melt-quenched amorphous Ge47Sb13Se40 / r2SCAN+rVV10 (remark: a learned potential made the glass) / density 5.033 g/cm³ / Young's modulus 34.7 GPa / mean coordination 3.11 / mean bond length 2.528 Å / formation energy -0.0518 eV/atom